Calculated properties

AlY₃N₄ (space group No. 12) by DFT (PBE) => mean distance from the Y site to its 6 nearest neighbours 2.404 Å
La2YAlO6 (space group C2/m) by r2SCAN meta-GGA => mean distance from the Y site to its 6 nearest neighbours 2.219 Å
AlYN₂ (space group No. 12) by r2SCAN meta-GGA => mean distance from the Y site to its 6 nearest neighbours 2.391 Å
Sc4YN5 (space group C2/m) by DFT (PBE) => mean distance from the Y site to its 6 nearest neighbours 2.364 Å
Y2TaNbO8 (space group P2) by DFT (PBEsol) => mean distance from the Y site to its 6 nearest neighbours 2.312 Å
ScYSi₂O₇ (space group No. 5) by DFT (PBE) (remark: doubtful) => mean distance from the Y site to its 6 nearest neighbours 2.293 Å
GaYSc₃N₅ (space group No. 8) by DFT (PBEsol) => mean distance from the Y site to its 6 nearest neighbours 2.345 Å
YGaO3 (space group C2/m) by DFT (PBE) => mean distance from the Y site to its 6 nearest neighbours 2.285 Å